DFT results

Formula	Symmetry	System	Method	Result
Pb4SSeTe2	R-3m	neutral Se-site vacancy, cell size N_atoms = 32	hybrid DFT (HSE06)	computed largest energy gap near the Fermi level 0.263 eV; computed E_LUMO − E_HOMO 0.263 eV
Sc2Zn2O5	P-3m1	neutral Zn vacancy, 36-atom cell	DD-RSH-CAM	computed largest energy gap near the Fermi level 3.249 eV; total spin moment per cell 2 Bohr magnetons; largest atomic spin magnetic moment 0.547 Bohr magnetons